DFT results

r2SCAN+SOC run on PdSn2 (Fm-3m) finished: D(E) averaged from about 0.2 eV below to about 0.2 eV above EF = 0.370 states/eV per atom, Fermi velocity averaged over the Fermi surface = 9.819 10⁵ m/s